Calculated properties

- GdGa3B3 (R3m): PBEsol largest on-site spin moment 6.608 μ_B